First-principles data

Task: estimate the r²SCAN result for In7Sn2 in P-31m (remark: doubtful).
Answer: near-Fermi-level density of states (DOS, window half-width ≈ 0.2 eV) 0.440 states/eV per atom

Task: estimate the r²SCAN result for TaCo2P2 in P-3m1 (in the ZrCo2P2 lattice).
Answer: near-Fermi-level density of states (DOS, window half-width ≈ 0.2 eV) 0.550 states/eV per atom, directionally averaged bare plasma frequency 3.919 eV, in-plane Drude plasma frequency 3.683 eV, Drude plasma frequency for light polarized along c 4.354 eV, product of resistivity and electron mean free path, averaged over directions 13.53 10⁻¹⁶ Ω m² and ρλ perpendicular to the c-axis 14.75 10⁻¹⁶ Ω m²

Task: estimate the LAK result for InAl4N4Sb in R3m.
Answer: near-Fermi-level density of states (DOS, window half-width ≈ 0.2 eV) 0.105 states/eV per atom

Q: What does DFT-LDA give for W4AlGe in I422 (in the Ta4AlGe lattice)?
A: The near-Fermi-level density of states (DOS, window half-width ≈ 0.2 eV) is 0.769 states/eV per atom.

Task: estimate the GGA-PBEsol result for Pd2PtAl in P4/mmm.
Answer: near-Fermi-level density of states (DOS, window half-width ≈ 0.2 eV) 0.482 states/eV per atom, ⟨vF⟩ 6.172 10⁵ m/s, arithmetic mean of the Voigt and Reuss shear moduli 66.82 GPa, Young's modulus (Voigt–Reuss–Hill average) 181.2 GPa, c11 294.5 GPa and c12 139.2 GPa

Task: estimate the LDA (VWN) result for HfPd2Au in I4/mmm.
Answer: near-Fermi-level density of states (DOS, window half-width ≈ 0.2 eV) 0.308 states/eV per atom and ⟨vF⟩ 6.250 10⁵ m/s

Q: What does MS0 give for ordered Ba0.5Ca0.5Mg in P4/mmm?
A: The near-Fermi-level density of states (DOS, window half-width ≈ 0.2 eV) is 0.875 states/eV per atom and the ⟨vF⟩ is 4.169 10⁵ m/s.

Q: What does GGA-PBEsol give for BaIrPdO6 in P312 (-2.4% biaxial strain in the (0001) plane) (remark: doubtful: two programs disagree under PBEsol)?
A: The near-Fermi-level density of states (DOS, window half-width ≈ 0.2 eV) is 0.372 states/eV per atom.

Q: What does MS-B86bl give for BaIrGe3 in I4mm?
A: The near-Fermi-level density of states (DOS, window half-width ≈ 0.2 eV) is 0.354 states/eV per atom.

Task: estimate the BEEF-vdW result for CuAl in Cmme (remark: doubtful).
Answer: near-Fermi-level density of states (DOS, window half-width ≈ 0.2 eV) 0.268 states/eV per atom

Task: estimate the WC result for HfIrRhIn in I-4m2.
Answer: near-Fermi-level density of states (DOS, window half-width ≈ 0.2 eV) 0.257 states/eV per atom and ⟨vF⟩ 7.406 10⁵ m/s

Q: What does HSE give for Pt4ZnCuAl2 in Cmmm?
A: The near-Fermi-level density of states (DOS, window half-width ≈ 0.2 eV) is 0.181 states/eV per atom, the arithmetic mean of the Voigt and Reuss shear moduli is 84.30 GPa, the Young's modulus (Voigt–Reuss–Hill average) is 222.5 GPa, the Poisson's ratio (Voigt–Reuss–Hill average) is 0.320, the longitudinal wave velocity of the polycrystalline aggregate is 4.717 km s⁻¹ and the polycrystalline transverse sound velocity is 2.429 km s⁻¹.

Q: What does GGA-PBEsol give for CaScCu2Pb2 in P-3m1 ((0001) biaxial strain, ε = +0.5%)?
A: The near-Fermi-level density of states (DOS, window half-width ≈ 0.2 eV) is 0.481 states/eV per atom and the mean in-plane normal stress in the tension-positive convention is 0.504 GPa.

Task: estimate the HISS result for Mg2ZnSi in Amm2.
Answer: near-Fermi-level density of states (DOS, window half-width ≈ 0.2 eV) 0.232 states/eV per atom and ⟨vF⟩ 9.907 10⁵ m/s

Q: What does r²SCAN give for La3AlC in Pm-3m?
A: The near-Fermi-level density of states (DOS, window half-width ≈ 0.2 eV) is 0.606 states/eV per atom.

Task: estimate the rVV10 result for Zr3Cu2 in I4/mmm.
Answer: near-Fermi-level density of states (DOS, window half-width ≈ 0.2 eV) 0.822 states/eV per atom